Computed values

At the r²SCAN level, an In atom (bonded to 6 O and 1 H; to 6 O without the defect; 1.89 Å from the defect) at an O vacancy holding one H (charge -1; as H on metal; the missing O was bonded to 2 In and 1 Ga; nearest metals Ga at 1.9 Å, In at 2.1 Å, In at 2.3 Å, In at 3.2 Å and Ga at 3.3 Å) in amorphous In-Ga mixed oxide with a molar In-to-Ga ratio of 2:1 (remark: such values missed their lab check, which had only other elements; a learned potential made the glass; metals trap two of the electrons, and in HSE06 such forms are almost never as stable as charge +1) shows a quadrupole coupling constant C_Q of ¹¹⁵In of 184 MHz and an electric-field-gradient (EFG) asymmetry η of 0.45.
At the r²SCAN+rVV10 with HSE06 band edges + a hydrogenic model with r²SCAN's band mass level, a germanium dopant on an aluminum site in ordered Ga$_{0.5}$Al$_{0.5}$Sb (P-4m2) (alloy with an ordered atomic arrangement) (remark: spin-orbit coupling matters here, and is left out; not converged with the cell's size; this method missed its lab check) shows an E(+/0) - E$_{VBM}$ of 1.08 eV and a donor ionization energy (+/0) of 0.01 eV.
At the PBE0-D3(BJ)/SMD//B3LYP-D4 with no outer waters and a literature proton hydration energy level, the aqueous half-reaction [WO2Cl2(OH)2]²⁻ + e⁻ ⇌ [WO3Cl2]³⁻ + H2O (remark: the same calculation in ωB97M-V/SMD missed its lab check; the method's mean absolute error on like measurements is 0.38 V) shows a standard reduction potential E° versus the standard hydrogen electrode of -2.46 V.
According to HSE06, Ru on Se's site in free-standing monolayer 2H-MoSe2 (remark: such values missed their lab check) has an E(+/0) - E$_{VBM}$ of 0.39 eV, a donor ionization energy (+/0) of 1.59 eV and an ε(+1/0) vs. vacuum of -5.33 eV.